Computed values

Crystal, Symmetry, Case, Method, Result
Mg₃NiIn₃Ge₂(101̄0) slab, P6̄2m, 6.3 Å thick layer, MACE-MPA-0 (machine-learned potential), surface energy 0.57 J m⁻²
CdI₂, -, "Ag substitutional on Cd in a sheet, sublattice concentration 1/12", HSE03, conduction band minimum below the vacuum level 6.34 eV